When the second intermediate in the aqueous cleavage of the Si-N bond of Si(NHSiH3)(NH2)2-NH2 (a cluster model of silicon nitride) by HO2⁻ (keeping its O-O bond) (3 further explicit waters, etchant at 1 mol/L, associative path; at this point: adduct) is calculated with B3LYP-D4/C-PCM, the length of the Si–N bond to the leaving group is 2.095 Å, the Si–O bond distance (new bond) is 1.748 Å and the ∠(new bond, bond to LG) is 175 deg.
We ran B3LYP-D4/C-PCM on the third transition state in the aqueous cleavage of the Si-N bond of Si(NH2)2(OH)-NH2 (a cluster model of silicon nitride) by two HF (3 further explicit waters, etchant at 1 mol/L, its parts already together, associative path; at this point: Si-N breaks) and found that its length of the Si–N bond to the leaving group is 2.935 Å and its imaginary frequency magnitude is 124 1/cm.
We ran B3LYP-D4/C-PCM on the third transition state in the aqueous cleavage of the Si-N bond of Si(NHSiH3)(NH2)2-NH2 (a cluster model of silicon nitride) by two HF (3 further explicit waters, etchant at 1 mol/L, its parts already together, associative path; at this point: Si-O forms and H transfer) and found that its length of the Si–N bond to the leaving group is 1.763 Å, its imaginary frequency magnitude is 71 1/cm, its length of the forming Si–O bond is 2.623 Å and its angle between the forming bond and the leaving-group bond is 81 deg.
We ran B3LYP-D4/C-PCM on the fourth transition state in the aqueous cleavage of the Si-N bond of SiF3-NHSi(CH3)3 (a cluster model of SiCN) by F⁻ (3 further explicit waters, etchant at 1 mol/L, associative path; at this point: Si-N breaks) and found that its length of the Si–N bond to the leaving group is 3.202 Å and its imaginary frequency magnitude is 54 1/cm.